Calculated properties

SrMgHfPt2 [#22] was studied in MACE-MPA-0 (machine-learned potential), where its cell volume per atom equals 23.0 Å³/atom.
Within HISS, ordered CdS0.75Te0.25 [#31] is found to have a calculated energy gap of 2.35 eV.
Cs2VI3F [#71] (+1% uniaxial deformation along [010]) was studied in DFT (LDA), where its density of states within about 0.2 eV of the Fermi energy equals 0.460 states/eV per atom, its near-EF spin polarization equals 100 % and its maximum local spin moment equals 2.901 μ_B.
Within DFT-PBEsol, Pb4Cd2S3Se3 [#12] is found to have a calculated minimum vertical band gap of 0.497 eV.
Within PBEsol+SOC, HfSn2S3Se3 [#156] is found to have an average electron effective mass of 0.43 mₑ.
Within MACE-MPA-0 (machine-learned potential), YbLu3Co8 [#115] is found to have a formation energy from the elements of -0.26 eV/atom.
CdSiPBi [#24] (+2.4% uniaxial deformation along [010]) was studied in DFT-PBEsol (remark: without LO-TO splitting), where its ω_max(Γ) equals 413 1/cm.
Nb3Al3Si2C4 [#164] was studied in AM05, where its density of states within about 0.4 eV of the Fermi energy equals 0.327 states/eV per atom.